1. (2×2)-O_hcp/Ru(0001) at θ_O = 0.25, C atom (bonded to H, 2 C and Hf; one of 5 alike) of intact adsorbed HfCp(NMe2)3, coverage 0.99 per nm²: r2SCAN ΔSCF on r2SCAN+rVV10 geometries (remark: its lab check passed, but had no case like this) core-level C 1s binding energy (from the Fermi level, calibrated to one measured line) 284.59 eV
2. α-cristobalite SiO2(101) with 2.4 OSiMe3 and 2.4 OH per nm², C atom (in C2H4O; bonded to 3 H and C) of reacted MeCHO (turned into C3H7O (with CH3 from the slab, on Si)), coverage 0.61 per nm²: PBEsol ΔSCF on r2SCAN+rVV10 geometries (remark: its lab check passed, but had no case like this; one of several forms of this termination; other products may be lower) core-level C 1s binding energy (from the vacuum level of the adsorbate-free surface, calibrated to one measured line) 289.91 eV
3. hydroxylated monoclinic HfO2(-111), with 2.3 terminal OH and 2.3 bridging OH per nm², C atom (in C12H15HfO; bonded to 3 H and C; one of 2 alike) of the adsorbed product of the step O-Hf(MeCp)2(OMe)* + H2O → O-Hf(MeCp)2(OH)* + MeOH (earlier: Hf(MeCp)2Me(OMe) binds at O-H and loses Me as CH4), coverage 0.76 per nm²: HSE06 ΔSCF on r2SCAN+rVV10 geometries (remark: its lab check passed, but had no case like this; the product may have lower forms) core-level C 1s binding energy (from the vacuum level of the adsorbate-free surface, calibrated to one measured line) 290.37 eV